{"formula": "Ti5Si3", "sg": "P63/mcm", "case": "K on Ti's site, the lowest of the inequivalent sites, rich limits set by the pure elements or spontaneous vacancies, ignoring other compounds", "xc": "r2SCAN", "remark": "not checked against measurements", "K impurity formation energy in the Ti-rich limit, referenced to bulk K [eV]": 5.35, "K impurity formation energy in the Si-rich limit, referenced to bulk K [eV]": 4.05}
{"formula": "a Ge dangling bond (backed by two Si and one Ge) with N in place of the Ge near the interface of SiO2 on relaxed Si0.5Ge0.5(001)", "case": "0.9 Å into the Si0.5Ge0.5 from interface 1", "xc": "HSE06", "remark": "one site in one model", "net spin polarization N↑ − N↓ in charge state 0 [μ_B]": 0.00, "length of the shortest bond formed by the N atom, with Si, charge state 0 [Å]": 1.765, "IAO charge of the N atom, charge state 0 [e]": -0.97}
{"formula": "dissociation of C4H6O5 into H⁺ and C4H5O5⁻ in aqueous solution", "case": "ligand, in any protonation state: L-malate", "xc": "r²SCAN-D4/SMD//B3LYP-D4 with no outer waters and a literature proton hydration energy", "remark": "the same calculation in ωB97M-V/SMD missed its lab check; the method's mean absolute error on like measurements is 3.4 log units", "−log Ka at 25 °C": 4.4}
{"formula": "monoclinic HfO2", "sg": "P21/c", "case": "F on O's site next to In on Hf's site, charge -1, spin 1/2, on the O site with 3 Hf at a mean 2.08 Å, about C1 symmetry", "xc": "HSE06", "remark": "this charge is never the stable one", "N↑ − N↓ summed over all F atoms [electrons]": 0.06, "N↑ − N↓ summed over all Hf atoms [electrons]": 0.14, "N↑ − N↓ summed over all In atoms [electrons]": 0.41, "N↑ − N↓ summed over all O atoms [electrons]": 0.39}